Cl1 Na1 O2 (110) surface (C2/c), film 12.9 angstroms in thickness | GGA-PBEsol | surface energy: 0.13 J/m2
ordered Hf₂CSi₀.₅Ge₀.₅ (P6̄m2) | HSE03 | theoretical band gap: 0.00 eV
As2 Mn1 Y6 (P6̄2m) | MACE-MPA-0 (machine-learned potential) | shear modulus (Hill average): 32.18 GPa | Young's modulus (Hill average): 81.52 GPa | elastic constant C11: 104.5 GPa | elastic constant C12: 48.60 GPa | elastic constant C13: 36.71 GPa | elastic constant C33: 79.24 GPa
4H-Ag (112̄0) surface, film 8.6 angstroms in thickness | PET-MAD-S 1.6 (machine-learned potential) | surface energy: 1.09 J/m2 [lab value: Ag (Fm-3m): mean surface energy 1.14 J/m²]
ordered Cd₀.₈Zn₀.₂S₀.₂Te₀.₈ (100) surface (Imm2), film 4.4 angstroms in thickness | HSE | electron affinity: 3.28 eV
Ta4GaC3 (P63/mmc) | HSE | density of states within about 0.4 eV of the Fermi level: 0.259 states/eV per atom
Al2 Co4 Nb1 Ti1 (P4̄m2), Zr on the Nb site, 1 in every 4 substituted | r²SCAN | substitution energy: -0.30 eV
Hf1 Pd1 Ta1 Ti1 (P4mm) | WC (remark: doubtful: it includes the strain energy of another functional's geometry) | formation energy: -0.33 eV/atom
WMoSe3Te (P-3m1), Sb substituting for Se (site 1 of 3), 1 in 24 | r2SCAN+D3(BJ) | lattice constant a: 3.369 Å | lattice constant c: 26.51 Å | mean distance from the doped site to its 3 nearest neighbours: 2.715 Å | change in volume per atom: 0.208 %
C1 Y2, thin (101̄1)-oriented layer, approx. thickness 9 Å, Sc instead of the outermost Y | r²SCAN | density of states within about 0.2 eV of the Fermi level: 0.889 states/eV per atom
Mn2 P2 Zr1 (100) surface (I4/mmm), film 5.7 angstroms in thickness | GGA-PBEsol | magnetic moment: 0.50 μB/atom
ordered AuInTe₀.₂₅Se₁.₇₅ (Pm) | DFT-LDA | electron effective mass: 0.33 m_e